When Ge grain-boundary diffusion in the (11-21)[1-100] symmetric tilt GB of HCP Ru is calculated with RPBE (remark: the same calculation in r2SCAN missed its lab check), the substitutional germanium energy relative to the most stable germanium state there is 0.00 eV and the relative stability of the Ge_Ru–V_Ru pair (energy above the most stable Ge state there) is 1.51 eV.